Compound  Case  Theory  Remark  Lower limit of log10 of the uptake rate on Mo(110) over that on TiO2 (400 °C)  Lower limit of log10 of the uptake rate on Mo(110) over that on TiO2 (550 °C)  Upper limit of log10 of the uptake rate on Mo(110) over that on TiO2 (400 °C)  Upper limit of log10 of the uptake rate on Mo(110) over that on TiO2 (550 °C)
clean (110) surface of molybdenum in comparison with amorphous TiO2 bearing 4.1 OH per square nanometer  initial uptake of MoCl5 after the inhibitor 3-hexyne (100 Pa; a full layer wherever it stays), precursor partial pressure 10 Pa  transition-state theory on r2SCAN+rVV10 (no better than guessing on published processes)  this method missed its lab check on sticking probabilities; first steps on ideal surfaces, not a film's selectivity; one patch of a glass that a learned potential made; the limits are for a further step that takes 1 s or no time; this approach missed its lab check on selectivity; uptake on Mo(110) is rough; uptake on TiO2 is rough  -2.4  -4.8  0.1  0.4